{"formula": "SnBrI", "sg": "Pnma", "case": "+1% biaxial strain in the (001) plane", "xc": "HSE", "calculated band gap [eV]": 3.0}